{"formula": "4H-SiC", "case": "(As_Si–Hᵢ) defect complex, 4H polytype, charge 0, on the Si site with 4 C at 1.88 to 1.89 Å, atom: As with 1 H at 1.89 Å and 4 C at 1.93 to 1.96 Å, part of the defect", "xc": "PBEsol ΔSCF on r2SCAN geometries", "remark": "such values missed their lab check", "As 3d core-level shift with respect to As_Si in the +1 charge state [eV]": -0.68}
{"formula": "Al₃Sc", "sg": "#221", "case": "unsupported 1.18-nm-thick nanosheet with (111) faces, made, 5 atomic layers thick, top surface covered by an ordered chlorine overlayer at 3.5 atoms nm⁻², T = 300 K, current ∥ [101̄]", "xc": "DFT-r2SCAN", "remark": "not checked against measurements", "ballistic conductance per unit width for a Fermi level shift of -0.2 eV [G₀/nm]": 5.16, "ballistic conductance per unit width for a Fermi level shift of -0.1 eV [G₀/nm]": 4.44, "ballistic conductance per unit width for a Fermi level shift of +0.1 eV [G₀/nm]": 4.08, "ballistic conductance per unit width for a Fermi level shift of +0.2 eV [G₀/nm]": 3.94}
{"formula": "OH-terminated amorphous SiO₂ (4.1 OH nm⁻²)", "case": "band of the symmetric C-H stretch of CH2 bonded to C and N (one mode per cell) at the reacting site after the step O-H* + O-Hf(NEtMe)3* → (O)2Hf(NEtMe)2* + HNEtMe (earlier: Hf(NEtMe)4 binds at O-H and loses NEtMe as HNEtMe), cell covering 1.5 square nanometres", "xc": "r2SCAN+rVV10", "remark": "one small patch, and a learned potential made the glass; the product may have lower forms", "bond length averaged over the stretching bonds [Å]": 1.100, "Cartesian force constant of the bonded pair projected onto the bond axis [eV/Å²]": 27.8}
{"formula": "transition state of the gas-phase abstraction Ni(tmeda)Cl2 + SiH3 → Ni(tmeda)Cl + SiH3Cl", "case": "doublet path; tmeda: tetramethylethylenediamine", "xc": "ωB97X-V", "distance between the Ni and Cl atoms of the bond being broken [Å]": 2.28, "MBO of the breaking Ni–Cl bond": 0.46, "forming Si–Cl bond length [Å]": 2.23, "Si–Cl Mayer bond order (forming bond)": 0.75}
{"formula": "H₂O/hexagonal La₂O₃(0001) (clean)", "case": "molecular adsorbate, areal density 0.83 nm⁻²", "xc": "r2SCAN+rVV10", "shortest bond from adsorbate O to surface La [Å]": 2.66, "shortest bond from adsorbate H to surface La [Å]": 2.62, "shortest hydrogen bond (O-H···O), adsorbate H to acceptor [Å]": 1.70, "largest Δr(O–H) upon adsorption [Å]": 0.039}
{"formula": "NiAl", "sg": "#221", "case": "Ti_Al–Ti_Al defect pair, CsCl-type, supercell with 108 lattice sites, 4.04 Å apart after relaxation, sites 4.05 Å apart in the perfect lattice, 2 host neighbours in common", "xc": "PBEsol on rescaled r2SCAN geometries", "remark": "not checked against measurements; may not be converged with the k-mesh", "Eb (positive if bound) [eV]": 0.040}
{"formula": "amorphous MoO₃, OH coverage 4.1 nm⁻² (native MoOx model)", "case": "bis(dimethylamino)dimethylsilane adsorbed, 10 Pa gas pressure, 1.46 nm² cell", "xc": "transition-state theory on optB88-vdW//r2SCAN+rVV10", "remark": "not checked against measurements; an electron probably moves on adsorption; one patch of a glass that a learned potential made; the adsorbed molecule is an ion", "log₁₀ of the equilibrium fractional surface coverage of the undissociated molecule at 250 °C, reactions excluded": -1.9}
{"formula": "BN", "sg": "F-43m", "case": "H on N's site, charge +1, 1 unpaired electron, no free-carrier scattering, 1e20 defects/cm³", "xc": "r2SCAN + T-matrix and Boltzmann transport", "remark": "this method missed its lab check on dopants that give free carriers; the defect's scattering is probably a little low; leaves out scattering by the defect's spin or reorientation", "phonon heat conductivity at a temperature of 200 K [W/mK]": 420, "phonon heat conductivity at a temperature of 400 K [W/mK]": 229, "phonon heat conductivity at a temperature of 600 K [W/mK]": 200}
{"formula": "non-crystalline InGaZnO₄", "case": "O atom (of a hydroxyl; neighbours Zn at 2.04 Å (which has 4 O), In at 2.29 Å (6 O), In at 2.45 Å (6 O); H at 0.986 Å; 0.99 Å from the defect) at interstitial H (charge -1; as a hydroxyl; nearest metals Zn at 2.4 Å, Ga at 2.7 Å, In at 2.8 Å, In at 2.9 Å and Zn at 3.3 Å)", "xc": "LAK on r2SCAN geometries", "remark": "such values missed their lab check; a learned potential made the glass; metals trap two of the electrons, and in HSE06 such forms are almost never as stable as charge +1; includes a lasting rearrangement of the glass; the sign means little, as η is near 1", "nuclear quadrupole coupling constant C_Q of ¹⁷O [MHz]": -4.64, "η (EFG)": 0.96}
{"formula": "surface-fluorinated wurtzite ZnO(101̄0), θ(F) = 11.9 nm⁻²", "case": "ligand transfer F* + Al(CH3)3 → CH3* + AlF(CH3)2, which hands CH3 to a top Zn atom (originally bonded to 4 F and 1 O), simulation cell with a 1.34 nm² cross-section parallel to the surface", "xc": "r2SCAN+rVV10", "remark": "the saddle may be that of another motion; the surface is metastable, as it has a lower form", "ΔE_ZPE for the barrier measured from the adsorbed state [eV]": 0.00, "zero-point correction to the apparent activation barrier, measured from the separated reactants [eV]": 0.07}
{"formula": "WO₂Cl₂ + SiH₃N(CH₃)₂ → WO₂(N(CH₃)₂)Cl + SiH₃Cl metathesis in the gas phase", "xc": "transition-state theory with Eckart tunneling on CCSD(T)//ωB97X-D3(BJ)", "remark": "not checked against measurements; its basis overbinds saddles with such heavy atoms, so the barrier is probably too low", "log10 of the high-pressure-limit rate constant (cm³ molecule⁻¹ s⁻¹) at 100 °C": -17.3, "log10 of the high-pressure-limit rate constant (cm³ molecule⁻¹ s⁻¹) at 200 °C": -17.0, "log10 of the high-pressure-limit rate constant (cm³ molecule⁻¹ s⁻¹) at 300 °C": -16.8, "log10 of the high-pressure-limit rate constant (cm³ molecule⁻¹ s⁻¹) at 400 °C": -16.7}
{"formula": "As + Ag system (two neutral atoms in free space)", "case": "lowest state found, impact parameter b = 0, vs. Ecm", "xc": "scalar-relativistic ωB97M-V", "remark": "not checked against measurements", "closest-approach distance at 1000 eV [Å]": 0.639, "closest-approach distance at 3000 eV [Å]": 0.460}
{"formula": "Ru(0001) slab with an ordered (2×2) overlayer of O adatoms in threefold hcp positions (¼ monolayer)", "case": "surface Ru atom (bonded to O and 9 Ru, and to Cl of the adsorbate; 1.1 Å below the adsorbate-free surface's top heavy atom; one of 2 alike) beside intact adsorbed MoOCl4, surface coverage 0.99 nm⁻²", "xc": "r2SCAN on r2SCAN+rVV10 geometries", "remark": "at best metastable, as a reacted form is lower", "Bader charge on Ru in the ground state [e]": 0.34, "Bader atomic charge q(Ru) in the core-hole final state, hole charge counted [e]": 0.01}
{"formula": "Cl⁺ fragment ion production via e⁻ + AuCl(PH₃) → Au(PH₃) + Cl⁺ + 2e⁻ in the gas phase", "xc": "ωB97M-V//ωB97X-D3(BJ)", "remark": "not checked against measurements", "minimum energy thermochemically required for the reaction at 0 K [eV]": 17.48}
{"formula": "bare TiN(100) versus amorphous SiO2 with 4.1 OH per nm²", "case": "initial uptake of tricarbonyl(trimethylenemethane)ruthenium after the inhibitor 1,2,4-triazole (100 Pa; a layer with a one-molecule gap in each cell wherever it stays), precursor at 10 Pa", "xc": "transition-state theory on rev-vdW-DF2//r2SCAN+rVV10 (no better than guessing on published processes)", "remark": "this method missed its lab check on sticking probabilities; first steps on ideal surfaces, not a film's selectivity; one patch of a glass that a learned potential made; the reference surface relaxed to a lower form; the slab has a lower form; this approach missed its lab check on selectivity; uptake on TiN(100) may be too low", "log10 of the uptake rate ratio, TiN(100) versus SiO₂, 150 °C": -7.3}
{"formula": "rhombohedral AlF₃", "case": "Taᵢ defect", "xc": "DFT-r2SCAN", "remark": "a lower state may be missing; the spin is unsure", "N_unpaired (q = -2)": 1, "Ta local moment for q = +4 (PAW sphere) [μB]": 0.80, "Ta local moment for q = +2 (PAW sphere) [μB]": 0.77, "Ta local moment for q = +1 (PAW sphere) [μB]": 1.46, "Ta local moment for q = 0 (PAW sphere) [μB]": 0.69, "Ta local moment for q = -2 (PAW sphere) [μB]": 0.61}